Relaxed structures from a DFT study of interstitial C near the interface of nitrided SiO2 on 4H-SiC(11-20)

They can include metastable forms and reference structures, such as a clean host or a free molecule. Learned potentials proposed many of the starting structures, and made any amorphous part.

A periodic cell (C69H4N12O60Si107, charge -2), relaxed in r2SCAN:
252
Lattice="10.6618 0 0 0 10.0772 0 0.2082 1.0451 27.3764" pbc="T T T"
C 2.759 2.153 0.528
Si 2.664 0.194 0.584
Si 0.972 2.896 0.594
Si 8.043 0.416 0.736
N 0.919 4.666 0.718
Si 4.652 5.305 0.739
Si 9.985 5.403 0.661
Si 6.246 7.834 0.704
Si 0.95 7.877 0.716
C 6.335 9.706 0.69
Si 6.31 2.87 0.773
N 1.026 9.643 0.804
N 7.894 2.167 0.89
N 6.274 4.624 0.864
N 4.672 7.059 0.855
N 10.033 7.158 0.869
Si 0.101 0.28 2.144
C 0.072 2.158 2.093
C 8.992 4.688 2.106
Si 1.86 5.289 2.08
C 1.912 7.177 2.113
C 7.255 7.188 2.131
C 3.65 9.678 2.099
C 8.996 9.716 2.145
Si 5.407 0.281 2.196
C 5.384 2.166 2.226
Si 3.62 2.771 2.183
Si 8.952 2.802 2.17
C 3.637 4.667 2.156
Si 7.231 5.299 2.18
Si 3.684 7.769 2.169
Si 9.022 7.812 2.182
C 1.001 4.648 3.588
Si 2.744 0.243 3.696
Si 8.106 0.262 3.738
C 2.728 2.136 3.693
C 8.102 2.161 3.737
Si 0.957 2.772 3.703
C 6.357 4.673 3.722
Si 4.582 5.289 3.708
Si 9.9 5.306 3.748
C 4.584 7.194 3.71
C 9.877 7.208 3.747
Si 6.344 7.814 3.717
Si 1 7.869 3.663
C 0.954 9.743 3.688
C 6.32 9.71 3.717
Si 6.313 2.783 3.757
Si 2.009 5.435 4.954
C 1.978 7.323 5.059
C 3.691 4.643 5.196
Si 3.684 7.865 5.228
C 3.659 9.735 5.242
Si 0.095 0.219 5.295
Si 5.423 0.269 5.269
C 0.08 2.135 5.258
C 5.41 2.155 5.275
Si 3.614 2.764 5.258
Si 8.975 2.77 5.296
C 8.975 4.647 5.272
Si 7.198 5.286 5.293
C 7.184 7.183 5.268
Si 8.97 7.8 5.314
C 8.961 9.693 5.278
C 1.094 5.502 6.383
Si 0.983 7.382 6.743
C 2.723 2.12 6.802
C 8.055 2.139 6.831
Si 6.277 2.774 6.825
C 6.256 4.662 6.823
Si 4.456 5.29 6.798
C 4.48 7.187 6.81
Si 6.268 7.795 6.816
C 0.953 9.624 6.816
C 6.28 9.689 6.813
Si 2.698 10.287 6.801
Si 8.064 10.317 6.826
Si 0.907 2.662 6.888
Si 9.814 5.269 6.863
C 9.742 7.173 6.874
C 0.707 4.395 7.273
Si 5.37 10.313 8.346
C 10.673 2.039 8.423
C 5.369 2.132 8.355
Si 3.581 2.754 8.351
Si 8.924 2.756 8.39
C 3.576 4.637 8.353
C 8.837 4.639 8.424
Si 7.108 5.275 8.39
C 1.827 7.137 8.449
C 7.12 7.168 8.373
Si 3.569 7.781 8.368
Si 8.903 7.793 8.378
C 3.594 9.676 8.362
C 8.915 9.671 8.383
Si 10.716 10.239 8.362
Si 1.779 5.231 8.462
C 2.688 2.122 9.919
C 8.009 2.124 9.937
Si 0.897 2.735 9.928
Si 6.235 2.756 9.899
C 6.208 4.641 9.93
Si 4.445 5.27 9.903
Si 9.784 5.255 9.927
C 4.475 7.167 9.924
C 9.806 7.157 9.92
Si 0.931 7.776 9.922
Si 6.246 7.79 9.897
C 6.251 9.68 9.895
Si 2.695 10.299 9.904
Si 8.033 10.311 9.908
C 0.898 4.618 10.038
C 0.926 9.656 9.955
C 5.348 2.136 11.441
Si 7.109 5.271 11.449
C 7.144 7.169 11.438
Si 8.935 7.782 11.44
Si 5.367 10.312 11.416
C 10.671 2.109 11.483
Si 8.889 2.735 11.479
Si 3.558 2.755 11.458
C 3.576 4.645 11.467
C 8.88 4.627 11.489
Si 1.788 5.25 11.505
C 1.814 7.156 11.474
Si 3.589 7.784 11.457
C 3.581 9.683 11.471
C 8.911 9.675 11.465
Si 10.689 10.293 11.484
Si 0.853 2.71 13.039
Si 6.217 2.759 12.988
C 6.227 4.648 13.043
Si 4.444 5.276 13.013
Si 9.808 5.266 12.986
C 4.52 7.159 13.037
C 9.855 7.155 12.993
Si 0.965 7.774 13.008
Si 6.285 7.783 12.984
C 6.262 9.679 12.968
Si 2.674 10.323 13.012
Si 8.04 10.284 13.02
C 2.631 2.131 13.06
C 7.984 2.111 13.068
C 0.893 4.61 13.059
C 0.92 9.662 13.108
N 5.192 2.132 14.277
N 1.98 7.099 14.298
N 7.284 7.129 14.302
N 10.539 1.992 14.367
N 3.461 4.617 14.351
N 8.975 9.567 14.377
Si 5.315 10.447 14.374
Si 3.61 2.862 14.473
Si 1.845 5.361 14.462
Si 7.206 5.369 14.476
Si 3.561 7.809 14.491
Si 8.9 7.804 14.454
C 3.622 9.675 14.499
Si 8.953 2.749 14.558
C 8.958 4.655 14.581
Si 10.564 10.317 14.572
H 3.109 10.035 15.4
O 6.315 10.122 15.601
H 8.374 2.26 15.832
O 6.433 4.926 15.835
O 0.884 5.162 15.798
O 9.593 7.102 15.786
Si 9.937 5.492 15.936
O 4.175 7.318 15.926
O 3.125 2.509 16.019
O 0.411 9.893 16.106
O 4.13 4.684 17.165
Si 5.715 5.048 17.248
Si 6.379 10.015 17.172
Si 3.315 3.316 17.419
O 9.491 5.042 17.438
Si 4.624 7.594 17.441
O 7.766 9.341 17.597
O 5.134 9.112 17.658
Si 0.51 9.98 17.724
O 6.398 1.402 17.813
O 5.816 6.559 17.806
O 1.881 3.582 18.089
O 0.356 1.449 18.155
O 6.382 3.999 18.278
O 1.942 9.464 18.283
O 4.198 2.498 18.525
O 3.404 7.347 18.476
O 10.071 9.146 18.597
Si 5.805 2.563 18.732
Si 0.932 2.668 19.023
Si 9.857 5.027 19.002
Si 8.514 9.284 19.016
O 0.412 6.066 19.308
Si 2.733 8.529 19.343
O 10.322 3.552 19.48
O 7.875 8.025 19.804
O 8.611 5.492 19.939
O 8.251 10.591 19.951
O 3.933 9.331 20.067
O 6.282 2.333 20.246
O 1.83 2.167 20.267
O 1.772 7.931 20.505
Si 0.648 6.805 20.734
Si 8.426 6.875 20.782
Si 7.197 1.211 20.971
O 9.893 7.422 21.235
Si 4.554 9.778 21.483
O 6.138 10.152 21.468
Si 2.355 1.855 21.746
O 3.734 1.033 21.862
O 1.037 5.719 21.876
O 7.458 6.643 22.042
O 8.06 1.967 22.116
O 1.153 1.025 22.454
O 4.312 8.563 22.518
O 2.677 3.19 22.608
O 9.714 4.101 22.626
O 7.029 4.226 22.928
Si 8.35 3.28 23.033
Si 0.198 5.157 23.15
Si 6.846 5.799 23.299
O 5.308 6.302 23.55
Si 4.949 7.882 23.837
O 10.169 6.356 23.945
O 6.398 8.541 24.04
Si 1.046 10.875 24.054
Si 2.356 3.42 24.184
O 1.247 4.578 24.221
O 1.988 9.639 24.441
O 10.168 10.725 24.442
O 8.62 2.797 24.557
O 7.692 5.989 24.668
O 1.666 2.095 24.797
O 8.899 8.27 24.975
O 7.587 10.539 24.954
O 3.651 3.76 25.06
Si 9.104 6.673 25.104
O 4.016 8.228 25.115
Si 8.919 1.34 25.191
Si 7.452 8.953 25.171
Si 2.868 9.207 25.735
Si 4.091 4.011 26.606
O 9.538 6.151 26.558
O 6.963 8.429 26.601
O 3.419 10.511 26.58
H 0.449 3.586 26.738
O 1.841 8.418 26.691
O 9.18 1.312 26.767
O 5.642 3.488 26.807
O 4.183 5.644 26.789
H 6.002 11.1 27.179

A periodic cell (C69H4N12O60Si107, charge +1, net moment 1 μB), relaxed in r2SCAN:
252
Lattice="10.6618 0 0 0 10.0772 0 0.2082 1.0451 27.3764" pbc="T T T"
C 2.745 2.11 0.529
Si 2.652 0.15 0.566
Si 0.967 2.851 0.581
Si 8.033 0.381 0.703
Si 4.621 5.268 0.736
Si 9.968 5.367 0.653
Si 0.951 7.824 0.744
Si 6.218 7.801 0.688
C 6.319 9.673 0.684
Si 6.29 2.835 0.754
N 0.897 4.618 0.789
N 1.022 9.583 0.826
N 7.872 2.132 0.893
N 6.243 4.588 0.874
N 4.647 7.018 0.89
N 10.029 7.115 0.891
Si 0.088 0.211 2.136
C 0.06 2.1 2.087
C 8.969 4.649 2.114
Si 1.847 5.251 2.117
C 7.224 7.155 2.138
C 3.632 9.64 2.106
C 8.976 9.681 2.142
Si 5.389 0.247 2.176
C 5.365 2.13 2.222
Si 3.602 2.723 2.164
Si 8.932 2.758 2.15
C 3.613 4.622 2.181
Si 7.203 5.268 2.165
C 1.892 7.127 2.196
Si 3.664 7.735 2.18
Si 8.995 7.781 2.163
Si 2.734 0.192 3.685
Si 8.078 0.235 3.711
C 2.711 2.096 3.7
C 8.078 2.139 3.73
Si 0.93 2.707 3.663
Si 6.292 2.749 3.734
C 0.954 4.612 3.661
C 6.337 4.642 3.725
Si 4.569 5.261 3.698
Si 9.842 5.273 3.721
C 4.535 7.159 3.746
C 9.84 7.167 3.749
Si 0.972 7.76 3.729
Si 6.312 7.787 3.712
C 0.957 9.642 3.71
C 6.297 9.677 3.711
Si 2.007 5.257 5.053
C 10.683 2.028 5.181
Si 3.637 2.722 5.237
C 3.722 4.619 5.222
C 3.628 9.664 5.245
Si 0.048 10.238 5.233
Si 5.412 0.225 5.256
C 5.407 2.118 5.269
Si 8.938 2.735 5.277
C 8.959 4.638 5.297
Si 7.158 5.271 5.278
C 1.858 7.122 5.283
C 7.168 7.164 5.272
Si 3.641 7.782 5.276
Si 8.931 7.798 5.268
C 8.93 9.668 5.265
C 1.205 4.257 6.352
Si 0.944 2.483 6.703
C 2.759 2.083 6.793
C 8.046 2.137 6.822
Si 6.266 2.763 6.817
C 6.264 4.654 6.831
Si 4.494 5.29 6.815
C 4.498 7.183 6.835
C 9.787 7.219 6.836
Si 0.95 7.761 6.836
Si 6.278 7.802 6.816
C 0.948 9.667 6.811
C 6.277 9.69 6.812
Si 2.75 10.271 6.802
Si 8.053 10.318 6.814
Si 9.584 5.363 6.915
C 0.675 5.027 7.275
C 10.714 2.153 8.323
C 5.371 2.162 8.353
Si 3.585 2.77 8.363
Si 8.914 2.764 8.37
C 3.57 4.675 8.357
C 8.832 4.652 8.437
Si 7.089 5.294 8.404
C 7.148 7.188 8.365
C 1.863 7.284 8.421
Si 3.64 7.843 8.389
Si 8.918 7.831 8.388
C 3.622 9.713 8.367
C 8.932 9.709 8.369
Si 5.393 10.343 8.353
Si 10.711 10.313 8.375
Si 1.878 5.448 8.579
C 2.703 2.159 9.912
C 8.032 2.154 9.918
Si 0.928 2.777 9.9
Si 6.248 2.779 9.904
C 6.226 4.667 9.932
Si 4.475 5.301 9.928
Si 9.787 5.303 9.945
C 4.5 7.197 9.926
C 9.828 7.198 9.905
Si 6.274 7.824 9.909
Si 0.94 7.854 9.942
C 0.933 9.729 9.939
C 6.269 9.712 9.889
Si 2.718 10.341 9.919
Si 8.045 10.341 9.918
C 0.914 4.672 9.971
C 5.366 2.168 11.432
C 10.691 2.163 11.441
C 1.832 7.202 11.448
C 7.165 7.205 11.433
Si 5.386 10.345 11.428
Si 3.576 2.787 11.472
Si 8.903 2.771 11.479
C 3.59 4.681 11.458
C 8.898 4.665 11.477
Si 1.81 5.294 11.504
Si 7.125 5.309 11.467
Si 3.616 7.824 11.473
Si 8.951 7.824 11.453
C 3.598 9.72 11.464
C 8.929 9.716 11.456
Si 10.702 10.344 11.496
C 2.651 2.169 13.048
Si 0.875 2.746 13.029
Si 6.235 2.793 12.996
C 0.907 4.648 13.023
C 6.245 4.683 13.037
Si 4.463 5.314 13.025
Si 9.821 5.307 12.996
C 4.536 7.196 13.031
C 9.872 7.194 12.981
Si 0.978 7.816 13.008
Si 6.303 7.821 12.997
C 6.278 9.715 12.964
Si 8.054 10.322 13.03
Si 2.691 10.361 13.022
C 8.004 2.149 13.052
C 0.935 9.705 13.089
N 10.556 2.025 14.331
N 5.208 2.163 14.266
N 3.472 4.648 14.333
N 1.998 7.13 14.266
N 7.304 7.159 14.293
N 8.995 9.602 14.362
Si 5.334 10.478 14.39
Si 3.628 2.895 14.49
Si 1.864 5.396 14.456
Si 7.22 5.399 14.493
Si 3.576 7.845 14.503
Si 8.916 7.841 14.466
C 3.635 9.71 14.497
Si 8.973 2.787 14.558
C 8.977 4.69 14.572
Si 10.585 10.351 14.582
H 3.126 10.068 15.402
O 6.342 10.132 15.59
H 8.393 2.281 15.819
O 6.437 4.939 15.825
O 0.898 5.182 15.767
O 9.622 7.13 15.771
O 4.184 7.33 15.913
O 3.131 2.532 16.01
Si 9.956 5.519 15.951
O 0.438 9.903 16.082
O 4.141 4.688 17.145
Si 6.391 10.023 17.175
Si 5.723 5.056 17.256
Si 3.325 3.324 17.436
O 9.508 5.057 17.431
Si 4.631 7.604 17.443
O 5.128 9.13 17.626
O 7.768 9.33 17.588
Si 0.524 9.975 17.722
O 6.413 1.421 17.781
O 5.832 6.574 17.783
O 0.367 1.449 18.115
O 1.886 3.578 18.091
O 6.397 4.004 18.27
O 1.952 9.448 18.267
O 4.216 2.501 18.519
O 3.408 7.339 18.46
O 10.076 9.135 18.565
Si 5.825 2.565 18.731
Si 0.929 2.654 19.015
Si 9.86 5.016 19.01
Si 8.524 9.271 19.01
O 0.42 6.043 19.319
Si 2.735 8.514 19.343
O 10.311 3.531 19.458
O 7.888 8.011 19.794
O 8.607 5.479 19.933
O 8.265 10.581 19.939
O 3.942 9.311 20.058
O 6.304 2.32 20.237
O 1.81 2.124 20.258
O 1.775 7.915 20.501
Si 0.655 6.787 20.744
Si 8.429 6.861 20.78
Si 7.209 1.191 20.965
O 9.897 7.399 21.243
Si 4.565 9.767 21.472
O 6.151 10.13 21.456
Si 2.353 1.812 21.731
O 3.752 1.028 21.843
O 1.044 5.705 21.893
O 7.461 6.628 22.042
O 8.066 1.94 22.123
O 1.181 0.947 22.455
O 4.306 8.566 22.526
O 2.639 3.155 22.597
O 9.704 4.089 22.637
O 7.02 4.203 22.93
Si 8.342 3.26 23.029
Si 0.197 5.135 23.154
Si 6.842 5.777 23.287
O 5.305 6.282 23.551
Si 4.948 7.861 23.822
O 10.185 6.338 23.969
O 6.399 8.517 24.043
Si 1.033 10.822 24.049
Si 2.327 3.372 24.167
O 1.224 4.532 24.241
O 10.147 10.697 24.425
O 1.918 9.564 24.508
O 8.599 2.775 24.565
O 7.686 5.967 24.669
O 1.665 2.037 24.8
O 8.899 8.241 25.033
O 7.571 10.508 25.012
O 3.625 3.716 25.055
Si 9.097 6.639 25.098
O 4.023 8.195 25.124
Si 8.909 1.316 25.175
Si 7.444 8.917 25.175
Si 2.865 9.147 25.742
Si 4.071 3.971 26.578
O 9.528 6.106 26.572
O 6.927 8.377 26.607
O 3.413 10.464 26.595
H 0.428 3.577 26.729
O 9.193 1.296 26.766
O 5.621 3.452 26.806
O 4.144 5.6 26.81
O 1.908 8.342 26.778
H 5.99 11.061 27.167

A periodic cell (C69H4N12O60Si107, charge -2), relaxed in r2SCAN:
252
Lattice="10.6618 0 0 0 10.0772 0 0.2082 1.0451 27.3764" pbc="T T T"
C 2.71 2.136 0.532
Si 2.619 0.184 0.578
Si 0.935 2.885 0.627
Si 8.003 0.398 0.73
Si 4.586 5.287 0.743
Si 9.938 5.388 0.677
Si 0.909 7.845 0.744
Si 6.202 7.808 0.688
C 6.296 9.685 0.684
Si 6.261 2.851 0.783
N 0.864 4.646 0.824
N 4.612 7.044 0.757
N 0.987 9.612 0.817
N 7.849 2.149 0.893
N 6.21 4.604 0.875
N 9.986 7.141 0.86
C 0.032 2.129 2.116
C 8.925 4.666 2.108
C 7.197 7.168 2.124
Si 3.643 7.756 2.078
C 3.606 9.669 2.075
C 8.953 9.699 2.143
Si 0.064 0.239 2.159
Si 5.368 0.257 2.193
C 5.341 2.144 2.234
Si 3.578 2.756 2.189
Si 8.904 2.777 2.173
C 3.583 4.646 2.184
Si 1.821 5.274 2.181
Si 7.152 5.285 2.196
C 1.87 7.157 2.159
Si 8.964 7.794 2.166
C 4.505 7.188 3.565
Si 2.705 0.236 3.678
Si 8.061 0.241 3.737
C 2.685 2.12 3.694
C 8.059 2.149 3.742
Si 0.919 2.76 3.711
C 0.935 4.648 3.723
Si 9.825 5.284 3.72
C 9.849 7.183 3.704
Si 0.953 7.792 3.715
Si 6.292 7.784 3.744
C 0.932 9.688 3.711
C 6.28 9.682 3.717
Si 6.261 2.772 3.769
C 6.277 4.668 3.751
Si 4.482 5.298 3.77
Si 3.585 7.831 5.059
C 1.825 7.174 5.241
C 7.278 7.175 5.241
C 3.587 9.709 5.22
Si 0.067 0.238 5.274
Si 5.386 0.213 5.271
C 0.058 2.133 5.265
C 5.377 2.12 5.283
Si 3.592 2.747 5.265
Si 8.942 2.759 5.287
C 3.587 4.607 5.277
C 8.95 4.644 5.262
Si 1.844 5.268 5.273
Si 7.167 5.302 5.29
Si 8.998 7.793 5.265
C 8.958 9.686 5.267
C 4.723 7.043 6.093
C 2.718 2.115 6.815
C 8.055 2.118 6.824
Si 0.953 2.76 6.812
Si 6.275 2.757 6.82
C 0.947 4.649 6.818
C 6.316 4.62 6.822
Si 4.568 5.336 6.824
Si 9.839 5.279 6.811
C 9.876 7.172 6.815
Si 0.984 7.792 6.816
Si 6.281 7.757 6.814
C 0.949 9.68 6.821
C 6.267 9.666 6.809
Si 2.72 10.3 6.81
Si 8.047 10.297 6.815
C 4.741 7.045 7.597
Si 7.169 5.301 8.348
Si 5.38 10.292 8.343
C 5.376 2.123 8.355
C 10.724 2.133 8.361
Si 3.597 2.755 8.363
Si 8.942 2.756 8.359
C 3.588 4.616 8.361
C 8.952 4.639 8.36
Si 1.847 5.274 8.359
C 1.824 7.176 8.39
C 7.285 7.172 8.373
Si 9.002 7.79 8.366
C 3.582 9.711 8.395
C 8.96 9.685 8.362
Si 0.067 10.315 8.369
Si 3.58 7.835 8.599
C 2.706 2.138 9.936
C 8.04 2.134 9.909
Si 0.935 2.761 9.905
Si 6.258 2.77 9.877
C 0.94 4.646 9.91
C 6.268 4.661 9.895
Si 4.488 5.308 9.873
Si 9.829 5.276 9.896
C 9.861 7.169 9.927
Si 0.954 7.793 9.921
Si 6.283 7.784 9.859
C 0.943 9.685 9.941
C 6.276 9.68 9.884
Si 2.711 10.334 9.933
Si 8.051 10.312 9.89
C 4.504 7.188 10.104
C 5.379 2.149 11.427
Si 1.839 5.27 11.434
Si 7.142 5.294 11.427
C 7.175 7.186 11.437
Si 8.957 7.796 11.432
Si 5.394 10.319 11.41
C 10.698 2.131 11.451
Si 8.914 2.749 11.454
Si 3.59 2.775 11.459
C 8.918 4.642 11.452
C 3.621 4.658 11.452
C 1.851 7.179 11.46
C 3.602 9.707 11.496
C 8.934 9.691 11.451
Si 10.71 10.31 11.477
Si 3.629 7.808 11.561
C 8.012 2.127 13.045
Si 0.884 2.727 13.012
Si 6.244 2.773 12.974
C 0.925 4.629 12.99
C 6.261 4.663 13.025
Si 4.474 5.294 13.009
Si 9.839 5.285 12.954
C 9.882 7.172 12.98
Si 0.987 7.788 12.995
Si 6.315 7.796 12.988
C 6.286 9.694 12.966
Si 2.697 10.346 13.024
Si 8.062 10.298 13.007
C 2.656 2.149 13.059
C 4.553 7.174 13.116
C 0.943 9.679 13.095
N 10.567 2.008 14.339
N 5.22 2.146 14.268
N 3.486 4.627 14.34
N 1.998 7.111 14.284
N 7.32 7.142 14.303
Si 1.875 5.37 14.419
Si 8.932 7.816 14.445
N 8.999 9.582 14.365
Si 5.335 10.459 14.371
Si 8.981 2.765 14.532
Si 3.636 2.876 14.468
Si 7.237 5.383 14.459
Si 3.574 7.828 14.537
C 3.637 9.696 14.514
C 8.991 4.667 14.552
Si 10.587 10.333 14.557
H 3.138 10.072 15.417
O 6.321 10.111 15.603
O 0.911 5.145 15.747
H 8.403 2.277 15.807
O 6.462 4.936 15.818
O 9.635 7.109 15.77
Si 9.972 5.496 15.911
O 3.152 2.523 16.014
O 4.128 7.352 15.998
O 0.429 9.904 16.091
O 4.161 4.696 17.157
Si 5.746 5.059 17.233
Si 6.404 10.022 17.175
Si 3.345 3.328 17.414
O 9.54 5.047 17.418
Si 4.651 7.606 17.49
O 7.797 9.354 17.586
O 5.172 9.122 17.701
Si 0.535 9.972 17.71
O 6.433 1.417 17.795
O 5.855 6.567 17.794
O 0.408 1.442 18.144
O 1.914 3.588 18.095
O 6.415 4.008 18.261
O 1.957 9.413 18.251
O 4.23 2.508 18.515
O 3.471 7.342 18.567
O 10.093 9.152 18.592
Si 5.837 2.574 18.718
Si 0.965 2.664 19.019
Si 9.886 5.025 18.988
Si 8.535 9.285 19.01
O 0.437 6.062 19.316
Si 2.739 8.534 19.367
O 10.347 3.546 19.463
O 7.891 8.02 19.784
O 8.63 5.488 19.916
O 8.266 10.585 19.954
O 3.894 9.405 20.082
O 6.31 2.341 20.232
O 1.849 2.151 20.27
O 1.77 7.94 20.523
Si 0.655 6.802 20.744
Si 8.431 6.865 20.765
Si 7.209 1.212 20.967
O 9.893 7.412 21.233
Si 4.553 9.807 21.495
O 6.141 10.161 21.459
Si 2.355 1.848 21.759
O 3.756 1.065 21.912
O 1.038 5.719 21.891
O 7.452 6.634 22.018
O 8.065 1.969 22.118
O 1.165 0.99 22.453
O 4.309 8.573 22.507
O 2.628 3.198 22.612
O 9.702 4.107 22.634
O 7.015 4.228 22.917
Si 8.337 3.285 23.035
Si 0.189 5.158 23.16
Si 6.838 5.803 23.284
O 5.298 6.305 23.534
Si 4.933 7.882 23.83
O 10.167 6.366 23.948
O 6.382 8.536 24.042
Si 1.016 10.854 24.054
Si 2.322 3.406 24.193
O 1.219 4.57 24.246
O 10.128 10.739 24.415
O 1.913 9.599 24.48
O 8.587 2.805 24.564
O 7.687 5.992 24.652
O 1.637 2.075 24.796
O 8.891 8.271 24.973
O 7.56 10.537 24.951
O 3.623 3.732 25.064
Si 9.096 6.674 25.104
O 3.982 8.222 25.097
Si 8.888 1.343 25.187
Si 7.441 8.95 25.169
Si 2.834 9.181 25.751
Si 4.045 3.986 26.613
O 9.533 6.135 26.554
O 6.968 8.415 26.598
O 3.371 10.505 26.572
O 1.846 8.38 26.742
O 9.151 1.306 26.764
O 5.597 3.466 26.817
H 0.399 3.615 26.766
O 4.119 5.614 26.799
H 5.962 11.086 27.176
